Calculated properties

Calculations on the gas-phase dissociation WO(NMe2) → W(NMe2) + O with B2GP-PLYP-D3(BJ)//ωB97X-D3(BJ) (remark: not checked against measurements) yield a bond strength (BDE, 0 K) of 7.46 eV.
With B2GP-PLYP-D3(BJ)//ωB97X-D3(BJ), we obtain for the gas-phase dissociation Mg(iPr)Cl → MgCl + iPr (remark: not checked against measurements) a bond strength (BDE, 0 K) of 2.11 eV.
Calculations on the gas-phase dissociation MnCp → Mn + Cp with B2GP-PLYP-D3(BJ)//ωB97X-D3(BJ) (remark: not checked against measurements) yield a bond strength (BDE, 0 K) of 2.36 eV.
Calculations on the gas-phase dissociation MePO3H2 → CH3P(O)OH + OH (parent molecule: methylphosphonic acid) with B2GP-PLYP-D3(BJ)//ωB97X-D3(BJ) (remark: not checked against measurements) yield a bond strength (BDE, 0 K) of 5.04 eV.